TaLiF₆ (P4₂/m, no. 84) was studied in r2SCAN, where its total magnetic moment per atom equals 0.0 Bohr magnetons per atom. Within r2SCAN, Ir₃CrB (P6₃/mmc, no. 194) is found to have a total magnetic moment per atom of 0.0 Bohr magnetons per atom. Within r2SCAN+rVV10, KMg4As3 (P4/mmm) is found to have a total magnetic moment per atom of 0.0 Bohr magnetons per atom. Within HSE06, Al(CO3)(OH)·H2O (Cc) is found to have a total magnetic moment per atom of 0.0 Bohr magnetons per atom. V₄Fe₂O₁₃ (C2, no. 5) was studied in r2SCAN+U, where its total magnetic moment per atom equals 0.0 Bohr magnetons per atom. AuLiTe₄ (P2/c, no. 13) was studied in r2SCAN+rVV10, where its total magnetic moment per atom equals 0.0 Bohr magnetons per atom. K2NiF4-type FeK₂F₄ was studied in r2SCAN, where its total magnetic moment per atom equals 0.0 Bohr magnetons per atom. Within r2SCAN+rVV10, CsAuClF2 (I4/mmm) is found to have a total magnetic moment per atom of 0.0 Bohr magnetons per atom.